DFT results

## Pnma MoO3(100) on P-62m CaP(10-10)
r2SCAN+rVV10 results
work of separation per unit area: 1.93 J/m²
smallest cross-interface atomic separation: 1.65 Å
interfacial dipole energy: 3.44 eV

## AgCl(100) deposited on SrMnO3(100)
r2SCAN+rVV10 results
work of separation per unit area: 1.33 J/m²
smallest cross-interface atomic separation: 2.46 Å
interfacial dipole energy: -0.714 eV

## CuBaSF in P4/nmm, no. 129
r2SCAN+rVV10 results
cell volume per atom: 19 A^3/atom

## F-43m ZrCoBi(110) on Pa-3 SrN2O6(110)
r2SCAN+rVV10 with HSE06 band edges results
valence band step from SrN2O6 to ZrCoBi: 4.36 eV
conduction band step from SrN2O6 to ZrCoBi: -0.128 eV

## Ho(10-10) deposited on Al5C3N(0001)
r2SCAN+rVV10 results
smallest cross-interface atomic separation: 2.52 Å
interfacial dipole energy: 0.584 eV

## WTe2 on MoSeS
r2SCAN+rVV10 results
binding energy E_b: 17.6 meV Å⁻²
interlayer distance d: 3.61 Å
interface dipole potential step: -0.143 eV

## Ca3BN3(110) covered by Pm(0001)
r2SCAN+rVV10 with HSE06 band edges results
remark: this method failed a lab check: a barrier's change between two metals on one substrate; 4f levels left out
Schottky barrier Φ_n: -0.121 eV
Schottky barrier Φ_p: 1.41 eV

## Ge/ZnMgSe (56.25% Zn) heterostructure (substrate: Ge(110))
HSE06+SOC results
valence band step from Zn0.5625Mg0.4375Se to Ge: 1.90 eV
theoretical band gap E_g of Ge: 0.716 eV
theoretical band gap E_g of Zn0.5625Mg0.4375Se: 2.77 eV